Compound, Space group, Case, Method, Remark, Result
SiH2/RuAl(110) adsorption system with a bare substrate, -, "coverage 1.00 per nm², intact", r²SCAN+rVV10, "at best metastable, as a reacted form is lower in r2SCAN+rVV10", "net atoms-in-molecules (Bader) charge on the adsorbate 0.25 e; adsorbate-induced work-function shift, Δφ 0.17 eV"
clean Cu(111), -, "reaction [C5H9O2]* + Hf(NMe2)4 → NMe2* + [C5H9O2]Hf(NMe2)3* (Hf(NMe2)4 = tetrakis(dimethylamido)hafnium) at a full inhibitor layer of pivalic acid (bound by tBuCOOH → C5H9O2* + ½ H2; 3.4 per nm²), 1.48 nm² cell", optB88-vdW//r²SCAN+rVV10, not checked against measurements, ΔE_rxn (separated reactants → adsorbed products) -0.31 eV
film of SiO2 on (001) Si0.75Ge0.25 fully strained to Si, -, O atom (bonded to 2 Si at 1.63 to 1.64 Å with an angle of 132°; 2.5 Å from the defect's centre; 2.8 Å into the amorphous SiO2 from the interface) at an O vacancy (charge 0; 2.7 Å into the amorphous SiO2 from the interface) in a stack, PBEsol ΔSCF on HSE06 geometries, atoms' shifts narrowly missed their lab check; one small model of the interface; the alloy is an ordered stand-in, "O 1s binding energy shift relative to the average inside the defect-free amorphous SiO2 -0.48 eV; O 1s binding energy shift due to initial-state effects, relative to the line averaged over the interior of the amorphous SiO2 before the defect is introduced -0.12 eV; screening contribution to the O 1s binding-energy shift with respect to the average inside the a-SiO2 without the defect -0.36 eV"
the reaction CH3C(CH2)N* → CH3C(CH)N* + H* on Mo(110), -, -, optB88-vdW//rev-vdW-DF2, the same calculation in rev-vdW-DF2 missed its lab check, forward activation barrier from the adsorbed reactant 0.48 eV
"methylated amorphous SiO2 (a model of SiOCH), with 2.8 Si-CH3 and 1.4 OH per nm²", -, "octylphosphonic acid adsorbed, 2.90 nm² cell, gas at 10 Pa", transition-state theory on rev-vdW-DF2//r²SCAN+rVV10, not checked against measurements; one patch of a glass that a learned potential made; the slab may have a lower form, "common logarithm of the fraction of sites occupied by the intact molecule at equilibrium at 250 °C, disregarding reactions -4.2"
Si (Fd-3m) with Sn on 0.781% of the Si sites (3.9×10²⁰ cm⁻³), -, "periodic array of neutral dopants, at the undoped r2SCAN lattice, no spin-orbit coupling", TASK on r²SCAN geometries, the same calculation in HSE06 missed its lab check, calculated dopant-induced band-gap change ΔEg between host-derived band edges -0.023 eV
a single Ru adatom at a B step (with a triangular microfacet) of Ru(0001), -, -, transition-state theory on r²SCAN+rVV10 with PBEsol's prefactor, this method missed its lab check on barriers; the program warned about an electronic state; functionals disagree on its spin; the slab's magnetism may be an artefact, jump rate per path over the step edge to the lower terrace at 25 °C 180 s⁻¹; jump rate per path over the step edge to the lower terrace at 100 °C 20000 s⁻¹; jump rate per path over the step edge to the lower terrace at 250 °C 4.3e+06 s⁻¹; jump rate per path over the step edge to the lower terrace at 400 °C 8.4e+07 s⁻¹
corundum-type Ga2O3, -, "Sb-on-Ga substitution, neutral, averaged over directions", PBEsol (partly with r²SCAN force constants) + T-matrix and Boltzmann transport, the same calculation in r2SCAN missed its lab check, critical defect concentration for a 10% drop in κL at 300 K 6e+19 cm⁻³
wurtzite AlN with 8.33% Be on the cation sublattice and 8.33% O on the anion sublattice, -, "stress-free, one quasi-random Al44Be4N44O4 cell", LDA, -, "static relative permittivity εr normal to c at constant strain 8.30; εzz (static, z ∥ c) at constant strain 9.73"
"fcc Ir(100) with 4.2 O atoms per nm², deposited at random and annealed", -, "mean of 2 samples, 118 Å² surface cell", r2SCAN, -, mean Ir-O nearest-neighbour distance for bonds between added atoms and the substrate 1.91 Å
AlP, F-43m, "twin lamella three spacings thick on (111), both faces together", r2SCAN, -, "dilatation normal to the fault plane 0.017 Å; electron potential-energy step across the fault, towards the cation face 0.067 eV"
amorphous In-Ga-Zn oxide (In:Ga:Zn = 3:2:1), -, "In atom (bonded to 5 O at 2.03 to 2.34 Å), defect-free, quenched sample 1", HSE06 on r²SCAN geometries, "such values missed their lab check, which had only other elements; a learned potential made the glass", ¹¹⁵In NMR quadrupolar coupling parameter C_Q 188 MHz
entrance-channel complex of the gas-phase ZnCl2 + SiH3 → ZnCl + SiH3Cl abstraction, -, doublet, ωB97X-D3(BJ), -, "ΔS(298 K, 1 bar) relative to separated reactants -101.6 J/(mol K); Zn···Si separation in the additional bonding contact between the reactants 2.67 Å; Mayer bond order of the additional Zn–Si bond between the two reactants 0.39; net charge of the first reactant fragment from Hirshfeld population analysis -0.12 e; sum of atomic spin populations over the first reactant 0.35"
gaseous GeMeF, -, name: fluoro(methyl)germanium, binary-encounter-Bethe (BEB) theory on Hartree-Fock orbitals with an ωB97M-V threshold, not checked against measurements, maximum total electron-impact ionization cross section 7.06 Å²; electron energy E_max at peak ionization cross section 76 eV
BO adsorbed on the Si-terminated (112) surface of tetragonal MoSi2, -, -, optB88-vdW//rev-vdW-DF2, the same calculation in rev-vdW-DF2 missed its lab check, "formation energy referenced to gas-phase BH3, H2O and H2 -1.65 eV"
5-cation-layer free-standing (111) slab of cubic P-43m HfO2, -, "at +1.5% biaxial strain, bare, held to its symmetry", r²SCAN+rVV10, not checked against measurements; keeps its phase only while its symmetry is held, average cation Bader charge in cation layer 1 (counted from the positive polar surface) 2.67 e; average cation Bader charge in cation layer 2 (counted from the positive polar surface) 2.69 e; average cation Bader charge in cation layer 3 (counted from the positive polar surface) 2.69 e; average cation Bader charge in cation layer 4 (counted from the positive polar surface) 2.69 e; average cation Bader charge in cation layer 5 (counted from the positive polar surface) 2.67 e
"magnesium and zirconium co-doped GaN, hexagonal BN-like polymorph with planarity enforced, 25% and 25% of cation sites respectively", -, "stress-free, one quasi-random Ga24Mg12Zr12N48 cell", LDA, not checked against measurements, a-axis lattice constant 3.479 Å; unit-cell dimension along the c axis 4.504 Å
diamond-cubic Ge, -, "Li interstitial defect, charge +1, no free-carrier scattering", r²SCAN + T-matrix and Boltzmann transport, this method missed its lab check on dopants that give free carriers, "kL (300 K, defect conc. 1e17 cm⁻³) 60.4 W/(m·K); lattice thermal conductivity κL (300 K, 1e18 defects/cm³) 60.3 W/(m·K); lattice heat conductivity for 1 × 10¹⁹ defects per cubic centimeter at 300 K 59.5 W/(m·K); lattice contribution to the thermal conductivity at 300 K with 1 × 10²⁰ defects per cm³ 54.2 W/(m·K); lattice thermal conductivity at 300 K for a defect concentration of 1 × 10²¹ cm⁻³ 38.9 W/(m·K)"
Ta in place of Hf paired with N in place of O at the 180° domain wall on (010) in polar orthorhombic (Pca21) HfO2, -, "with the tetragonal pattern reversed and the polar layers in register, which is locally Pbca, charge 0, defect at (0, 0, 0) and (0.25, -0.25, -0.25) of the non-polar parent's cell, 3-fold O site, one defect per 53 Å² of wall", r²SCAN+rVV10, -, shortest bond length of Ta at its most favourable position at the domain wall 1.91 Å; Bader charge of Ta at its most stable site at the domain wall 2.92 e; shortest bond length of N at its most favourable position at the domain wall 1.91 Å; Bader charge of N at its most stable site at the domain wall -1.61 e; shortest tantalum bond in the energetically preferred domain 1.91 Å; Bader charge on Ta in the energetically favored domain 2.92 e
gaseous TaH3, -, name: tantalum trihydride, B2GP-PLYP-D3(BJ)//ωB97X-D3(BJ), "the singlet is spin-contaminated, so the true gap is probably about twice this", singlet–triplet electronic energy gap (ES − ET) 0.21 eV
clean α-Al2O3(0001) surface, -, "ordered monolayer of the sulfonic acid C8H18O3S (R-SO3H → RSO3* + H*, R = octyl, H* on a surface anion)", rev-vdW-DF2, "not checked against measurements; a small difference, which magnifies errors", "ΔE per added molecule (2.56 → 3.41 molecules/nm², ΔE < 0 favorable) -3.6 eV; ΔE per added molecule (3.41 → 5.11 molecules/nm², ΔE < 0 favorable) -2.0 eV"
Ge–H bond-breaking reaction between the OH⁻ anion and the Ge model cluster Ge(GeH3)3-H with water as solvent, -, "3 further explicit waters, etchant at 1 mol/L, direct path with no adduct", B3LYP-D4/C-PCM, "this method missed its lab check; rough, as its top isn't a saddle; ωB97M-V's barriers for Ge and SiGe are far above those from measured etch rates", increase in Gibbs energy at 25 °C across the pair of points setting the barrier in ωB97M-V 145.6 kJ mol⁻¹
wurtzite GaN, -, "F-on-N substitution, in its lowest form at each charge", r2SCAN, not checked against measurements, "Ω_rel at q = 0 5.6 Å³; rate of change of formation energy with (001) in-plane biaxial tensile strain at charge 0 -49 meV/%; rate of change of the formation energy with uniaxial-stress tensile strain along [100], q = 0, lowest value over orientations -71 meV/%; strain derivative of the defect formation energy for uniaxial stress along [100] (tensile strain positive), charge state 0, maximum over defect orientations 64 meV/%"
gas-phase reaction SnF2(OH)2 → SnF(OH)2 + F, -, -, a collision-limit estimate on ωB97M(2)//PBE0-D3(BJ), not checked against measurements, log₁₀ of the upper-bound high-pressure-limit rate coefficient in s⁻¹ at 200 °C -34.0; log₁₀ of the upper-bound high-pressure-limit rate coefficient in s⁻¹ at 300 °C -25.1; log₁₀ of the upper-bound high-pressure-limit rate coefficient in s⁻¹ at 400 °C -18.8